DFT results

| crystal | symmetry | system | method | result |
|---|---|---|---|---|
| tetragonal Ba₃In₂O₅Te | P4/mmm | - | GGA-PBEsol | volume per atom 19.3 Å³/atom |
| tetragonal BaIrGe | P4/nmm | (100) facet, 10.5 Å thin film | GGA-PBEsol | surface energy γ 0.83 J/m^2 |